With HSE06, we obtain for MgZnS2 [P3m1] a heat of formation of -1.23 eV/atom. Calculations on HfTi4C5 [I4/mmm] with GGA-PBEsol yield a heat of formation of -0.90 eV/atom. With PET-OMAD-S (machine-learned potential), we obtain for MgNb2Ir3 [P4/mmm] a heat of formation of -0.47 eV/atom. Calculations on Co6AgIrAl8 [Pm-3m, No. 221] with r2SCAN-L (remark: doubtful: it includes the strain energy of another functional's geometry) yield a heat of formation of -0.52 eV/atom. With LDA, we obtain for Sr2RhPtN [P4/mmm, No. 123] (remark: doubtful: it includes the strain energy of another functional's geometry) a heat of formation of -0.68 eV/atom. Calculations on La2NiZnO6 [R-3] with r²SCAN yield a heat of formation of -2.59 eV/atom. With N12, we obtain for MoWO6 [P1, No. 1] (remark: doubtful) a heat of formation of -2.00 eV/atom. Calculations on V8O [P42/mnm, No. 136] with GGA-PBEsol yield a heat of formation of -0.52 eV/atom. Calculations on ZnInAsTe [R3m, No. 160] with HSE06 yield a heat of formation of -0.48 eV/atom. With HSE06, we obtain for Ag4Al3GaS8 [C2] a heat of formation of -0.83 eV/atom. With BLYP, we obtain for Ba3Sr3Ta2N6 [Pm] (remark: doubtful: it includes the strain energy of another functional's geometry) a heat of formation of -1.25 eV/atom. With WC, we obtain for Cs2PtCl2Br2 [Pmm2] (remark: doubtful: it includes the strain energy of another functional's geometry) a heat of formation of -1.35 eV/atom.